According to r2SCAN, the Ca-Ag compound CaAg2 (Cmcm) has a width of hyperbolic range of 0.00 eV and a mean interband ε2 from 800 to 2500 nm of 37. At the r2SCAN level, Sc6As2P3Te (C2/m) shows a width of hyperbolic range of 0.00 eV and a mean interband ε2 from 800 to 2500 nm of 5.4. According to r2SCAN, the Sc-Hf-Rh compound ScHfRh2 (P4/mmm) has a width of hyperbolic range of 0.00 eV and a mean interband ε2 from 800 to 2500 nm of 20. At the r2SCAN+rVV10 level, CaTi8S16 (P-3m1) shows a width of hyperbolic range of 0.21 eV and a mean interband ε2 from 800 to 2500 nm of 4.5.